First-principles data

Q: What does r2SCAN give for MgCdZn2S4 (I-42m)?
A: The ρ_calc is 3.80 g/cm^3, the signed distance to the hull of all other phases (positive above) is 23 meV per atom and the E_coh per atom is 3.27 eV atom⁻¹.

Q: What does r2SCAN give for V8AlC4 (C2/m, No. 12)?
A: The ρ_calc is 5.51 g/cm^3, the signed distance to the hull of all other phases (positive above) is 43 meV per atom, the E_coh per atom is 6.03 eV atom⁻¹ and the D(EF) is 0.67 per eV per atom.

Q: What does rev-vdW-DF2 give for Nb3Te2 (I4/mmm, No. 139)?
A: The ρ_calc is 7.91 g/cm^3, the signed distance to the hull of all other phases (positive above) is -9 meV per atom and the D(EF) is 0.53 per eV per atom.

Q: What does r2SCAN+rVV10 give for KCdAs (P4/nmm)?
A: The ρ_calc is 4.65 g/cm^3, the signed distance to the hull of all other phases (positive above) is -116 meV per atom and the E_coh per atom is 2.33 eV atom⁻¹.

Q: What does r2SCAN give for Mn7F16 (R-3)?
A: The ρ_calc is 3.67 g/cm^3, the signed distance to the hull of all other phases (positive above) is 27 meV per atom and the E_coh per atom is 4.45 eV atom⁻¹.

Q: What does r2SCAN give for PbDy2Te4 (P2/m, No. 10)?
A: The ρ_calc is 6.89 g/cm^3 and the signed distance to the hull of all other phases (positive above) is 30 meV per atom.

Task: estimate the r2SCAN+rVV10 result for Ca3Bi2O (Cmcm).
Answer: ρ_calc 5.83 g/cm^3, signed distance to the hull of all other phases (positive above) 38 meV per atom, E_coh per atom 4.12 eV atom⁻¹ and D(EF) 0.13 per eV per atom

Task: estimate the r2SCAN+U result for SrCu(SeO3)2 (C2/c).
Answer: ρ_calc 4.39 g/cm^3 and signed distance to the hull of all other phases (positive above) -7 meV per atom

Q: What does r2SCAN give for Mn3GaC (Pm-3m, No. 221)?
A: The ρ_calc is 6.50 g/cm^3, the signed distance to the hull of all other phases (positive above) is -5 meV per atom, the E_coh per atom is 4.19 eV atom⁻¹ and the D(EF) is 0.46 per eV per atom.

Q: What does r2SCAN give for W2Si (Fddd, No. 70)?
A: The ρ_calc is 15.21 g/cm^3, the signed distance to the hull of all other phases (positive above) is -1 meV per atom, the E_coh per atom is 7.03 eV atom⁻¹ and the D(EF) is 0.39 per eV per atom.

Task: estimate the r2SCAN result for Zr3Rh3In (Cmcm, No. 63).
Answer: ρ_calc 8.80 g/cm^3, signed distance to the hull of all other phases (positive above) 98 meV per atom, E_coh per atom 5.83 eV atom⁻¹ and D(EF) 0.53 per eV per atom

Q: What does r2SCAN give for Mn2CoGa (Imm2, No. 44)?
A: The ρ_calc is 7.56 g/cm^3, the signed distance to the hull of all other phases (positive above) is 40 meV per atom, the E_coh per atom is 3.74 eV atom⁻¹ and the D(EF) is 0.29 per eV per atom.

Task: estimate the r2SCAN result for Al2SiSe (I-42d, No. 122).
Answer: ρ_calc 2.86 g/cm^3, signed distance to the hull of all other phases (positive above) 71 meV per atom and E_coh per atom 3.97 eV atom⁻¹

Task: estimate the r2SCAN+rVV10 result for NaSbI4 (C2/m, No. 12).
Answer: ρ_calc 4.67 g/cm^3, signed distance to the hull of all other phases (positive above) 24 meV per atom and E_coh per atom 2.33 eV atom⁻¹

Task: estimate the r2SCAN result for ScZr2N3 (P-3m1, No. 164).
Answer: ρ_calc 6.29 g/cm^3, signed distance to the hull of all other phases (positive above) 12 meV per atom and D(EF) 0.26 per eV per atom

Q: What does r2SCAN give for VMo (Cmmm, No. 65)?
A: The ρ_calc is 8.47 g/cm^3, the signed distance to the hull of all other phases (positive above) is 27 meV per atom, the E_coh per atom is 5.25 eV atom⁻¹ and the D(EF) is 0.82 per eV per atom.

Task: estimate the r2SCAN+U result for Cu3MgFe2O8 (C2/m, No. 12).
Answer: ρ_calc 5.28 g/cm^3, signed distance to the hull of all other phases (positive above) 55 meV per atom and D(EF) 0.06 per eV per atom

Task: estimate the r2SCAN+U result for NbVO4 (P21/c).
Answer: ρ_calc 5.31 g/cm^3 and signed distance to the hull of all other phases (positive above) 19 meV per atom

Q: What does r2SCAN+rVV10 give for orthorhombic LaYO3 (Pnma)?
A: The ρ_calc is 6.05 g/cm^3, the signed distance to the hull of all other phases (positive above) is 12 meV per atom and the E_coh per atom is 7.24 eV atom⁻¹.

Q: What does r2SCAN+rVV10 give for MoPt2 (Immm, No. 71)?
A: The ρ_calc is 17.98 g/cm^3, the signed distance to the hull of all other phases (positive above) is -71 meV per atom, the E_coh per atom is 6.47 eV atom⁻¹ and the D(EF) is 0.59 per eV per atom.

Task: estimate the r2SCAN result for CsO3 (P21/c).
Answer: ρ_calc 3.67 g/cm^3, signed distance to the hull of all other phases (positive above) 55 meV per atom and E_coh per atom 2.95 eV atom⁻¹

Task: estimate the r2SCAN result for kesterite Ag2ZnGeS4 (I-4, No. 82).
Answer: ρ_calc 4.66 g/cm^3, signed distance to the hull of all other phases (positive above) -14 meV per atom and E_coh per atom 3.35 eV atom⁻¹
Experiment gives Ag2ZnGeS4 (tetragonal) a density of 4.6799 g/cm³ (calculated from X-ray cell).

Task: estimate the r2SCAN result for CoGa2S4 (I-4).
Answer: ρ_calc 3.75 g/cm^3, signed distance to the hull of all other phases (positive above) -17 meV per atom and E_coh per atom 3.92 eV atom⁻¹

Task: estimate the r2SCAN result for Ta2Nb3Mo2 (I4mm).
Answer: ρ_calc 11.48 g/cm^3, signed distance to the hull of all other phases (positive above) 12 meV per atom, E_coh per atom 6.74 eV atom⁻¹ and D(EF) 1.04 per eV per atom